Computed values

Task: estimate the r2SCAN meta-GGA result for a Zn atom (bonded to 4 O; 3.25 Å from the defect) at an O vacancy holding one H (charge +1; as H on metal; the missing O was bonded to 3 In and 1 Zn; nearest metals In at 2.2 Å, In at 2.5 Å, Zn at 2.5 Å, In at 2.5 Å and In at 3.0 Å) in amorphous oxide with a metal composition of In:Ga:Zn = 1:3:6 (remark: not checked against measurements; a learned potential made the glass; without the cell's charged background, about 0.2 eV higher per unit of positive charge; with the core hole its sign may differ).
Answer: Zn 1s binding energy shift in the initial-state approximation, relative to the Zn mean in the pristine film 0.25 eV and change in the atom's initial-state Zn 1s binding energy on introducing the defect 0.10 eV

Q: What does r2SCAN meta-GGA give for a Zn atom (neighbours O at 1.90, 2.01 and 2.17 Å; H at 1.63 Å; nearest metal Zn at 2.62 Å; 1.63 Å from the defect) at an O vacancy holding two H (charge 0; as two H on metals; the missing O was bonded to 1 Ga and 3 Zn; nearest metals Ga at 1.6 Å, Zn at 2.1 Å, Zn at 2.2 Å, Zn at 3.0 Å and Zn at 3.5 Å) in a-GaZnO (Ga:Zn = 1:5) (remark: not checked against measurements; a learned potential made the glass; includes a lasting rearrangement of the glass; with the core hole its sign may differ)?
A: The Zn 1s binding energy shift in the initial-state approximation, relative to the Zn mean in the pristine film is 0.21 eV and the change in the atom's initial-state Zn 1s binding energy on introducing the defect is 0.07 eV.

Task: estimate the r2SCAN meta-GGA result for a Zn atom (bonded to 4 O; 2.80 Å from the defect) at an O vacancy (charge +2; the missing O was bonded to 1 In and 2 Ga; nearest metals In at 2.4 Å, Ga at 2.4 Å, Zn at 2.7 Å, Zn at 2.8 Å and Zn at 3.0 Å) in amorphous oxide with a metal composition of In:Ga:Zn = 1:2:1 (remark: not checked against measurements; a learned potential made the glass; without the cell's charged background, about 0.2 eV higher per unit of positive charge; with the core hole its sign may differ).
Answer: Zn 1s binding energy shift in the initial-state approximation, relative to the Zn mean in the pristine film 0.15 eV and change in the atom's initial-state Zn 1s binding energy on introducing the defect -0.07 eV